- Ru2NbCe (001) in P4/mmm: r2SCAN work function φ 2.2 eV
- Zr3Sb (100) in P4_2/n: r2SCAN work function φ 3.5 eV
- In16Ni16Pr6CaNa (001) in C2/m, no spin: PBEsol work function φ 2.8 eV
- AgCu2Se2 in P-421m, (001) surface: r2SCAN work function φ 5.3 eV
- La4Ba2O3N3 (01-14) in P-3m1: r2SCAN+rVV10 work function φ 2.2 eV
- YTiSi in P4/nmm, (001) surface: r2SCAN work function φ 2.8 eV
- CaAu in Cmcm, (010) surface: r2SCAN work function φ 2.6 eV
- GaV5C2 (001) in Immm: r2SCAN work function φ 4.5 eV
- SbTe2 (11-23) in R-3m: r2SCAN+D4 work function φ 4.9 eV
- Al2NbTi (100) in I4/mmm: r2SCAN work function φ 4.1 eV
- TiWC2 in P63/mmc, (10-12) surface: r2SCAN work function φ 4.9 eV
- FeNi2Zn in I4/mmm, (100) surface: r2SCAN work function φ 4.7 eV
- Ni4ZrGe2 (310) in P4_2/mnm, no spin: LDA work function φ 4.6 eV
- Pt2AgCd in R-3m, (10-14) surface: r2SCAN+rVV10 work function φ 4.7 eV
- GaCa2Si3 (110) in Imm2: r2SCAN work function φ 3.8 eV
- Zn3MgAs3 (100) in Imm2: r2SCAN work function φ 5.4 eV